{"compound": "tetragonal Ca6AgAuIn4", "space_group": "I4/mmm, #139", "method": "GGA-PBEsol", "remark": "without LO-TO splitting", "highest Γ-point phonon frequency [cm^-1]": 197}
{"compound": "tetragonal ordered Sn0.125Ge0.125Si0.75", "space_group": "P-42m, #111", "system": "+2.4% (001) biaxial strain", "method": "r²SCAN", "remark": "without LO-TO splitting", "highest Γ-point phonon frequency [cm^-1]": 455}
{"compound": "BaLaCu4", "space_group": "P6/mmm", "method": "HSE12s", "remark": "without LO-TO splitting", "highest Γ-point phonon frequency [cm^-1]": 146}
{"compound": "orthorhombic Pt", "space_group": "Cmcm, #63", "method": "SG4", "remark": "without LO-TO splitting", "highest Γ-point phonon frequency [cm^-1]": 184}
{"compound": "orthorhombic TiMo2TaSi4", "space_group": "Pmm2, #25", "system": "+3% uniaxial strain parallel to [010]", "method": "GGA-PBEsol", "remark": "without LO-TO splitting", "highest Γ-point phonon frequency [cm^-1]": 397}
{"compound": "trigonal PtPd2", "space_group": "P-3m1, #164", "system": "+3% (0001) biaxial strain", "method": "GGA-PBEsol", "remark": "without LO-TO splitting", "highest Γ-point phonon frequency [cm^-1]": 208}
{"compound": "monoclinic La3YO8", "space_group": "Cm, #8", "method": "HSE", "remark": "without LO-TO splitting", "highest Γ-point phonon frequency [cm^-1]": 965}
{"compound": "D022 TaAl3", "space_group": "I4/mmm", "system": "+2% biaxial strain in the (001) plane, other dimensions held", "method": "GGA-PBEsol", "remark": "without LO-TO splitting", "highest Γ-point phonon frequency [cm^-1]": 330}
{"compound": "monoclinic Cd2Sn2As2BiSb", "space_group": "C2, #5", "system": "0.5 GPa", "method": "GGA-PBEsol", "remark": "without LO-TO splitting", "highest Γ-point phonon frequency [cm^-1]": 203}
{"compound": "monoclinic BaSrSn2S4", "space_group": "P2/m, #10", "method": "GGA-PBEsol", "remark": "without LO-TO splitting", "highest Γ-point phonon frequency [cm^-1]": 240}
{"compound": "tetragonal Cu2VS4", "space_group": "P-42m, #111", "system": "biaxially strained by +2.4% in the (001) plane, cell otherwise fixed", "method": "optB88-vdW", "remark": "without LO-TO splitting", "highest Γ-point phonon frequency [cm^-1]": 448}
{"compound": "Y3Rh2Ag", "space_group": "P4/mmm", "method": "r²SCAN", "remark": "without LO-TO splitting", "highest Γ-point phonon frequency [cm^-1]": 189}
{"compound": "Hf2Mo", "space_group": "Cmcm", "system": "+2% uniaxial strain along [010], other dimensions held", "method": "GGA-PBEsol", "remark": "without LO-TO splitting", "highest Γ-point phonon frequency [cm^-1]": 180}
{"compound": "monoclinic CsRb3AuICl2", "space_group": "Pm, #6", "method": "MACE-MPA-0+D3(BJ) (machine-learned potential)", "remark": "without LO-TO splitting", "highest Γ-point phonon frequency [cm^-1]": 131}
{"compound": "orthorhombic Zr2TaRu6Sn3", "space_group": "Cmmm, #65", "method": "PET-OMAD-S (machine-learned potential)", "remark": "without LO-TO splitting", "highest Γ-point phonon frequency [cm^-1]": 239}
{"compound": "tetragonal WMo8", "space_group": "I4/mmm, #139", "system": "+3.6% (100) biaxial strain", "method": "GGA-PBEsol", "remark": "without LO-TO splitting", "highest Γ-point phonon frequency [cm^-1]": 250}